crystal, space group, case, theory, result
hexagonal ordered In₀.₂₅Ga₀.₇₅Se, P6₃mc, -, r2SCAN, modulus of rigidity (G) 14 GPa; Young's modulus (Y) 34 GPa
Zr8C2N3, C2/m, -, r2SCAN, modulus of rigidity (G) 96 GPa; Young's modulus (Y) 244 GPa
BaGe2O5, Cmce, "temperature: 300, mass of: Ba, mass: 40.0", "Boltzmann equation in r2SCAN, with Ba's mass set to 40", "κl,avg (300 K, BTE, r2SCAN, mass of one element modified) 5.73 W m-1 K-1; maximum directional κL at 300 K from the r2SCAN phonon Boltzmann transport equation with one element's mass modified 7.65 W m-1 K-1; lattice thermal conductivity along the least conductive direction at 300 K (BTE, r2SCAN, one element's atomic mass modified) 2.73 W m-1 K-1; r2SCAN-BTE phonon thermal conductivity anisotropy factor (highest/lowest direction) at 300 K after changing the atomic mass of one element 2.80; r2SCAN BTE isotope-pure κph at T = 300 K, averaged over directions, with one element assigned a different mass 5.78 W m-1 K-1; average frequency-normalised phonon broadening at 300 K from Boltzmann transport in r2SCAN with a modified mass for one element 1.55 %"
monoclinic Be₂Si₂Sb₃P, C2, -, TASK, calculated TASK lowest direct band gap minus fundamental band gap 0.22 eV